Calculated properties

Within r2SCAN+U, rhombohedral Tl₃MoF₆ in R3̄m is found to have a per-atom electron population of the occupied F(2p) states of 5.6 and an occupied F 2p band center relative to the valence band maximum of -4.18 eV.